Computed values

| Formula | Symmetry | Method | Enthalpy of formation [eV/atom] |
|---|---|---|---|
| CaTiVCoCu | P-3m1 | r2SCAN meta-GGA | -0.12 |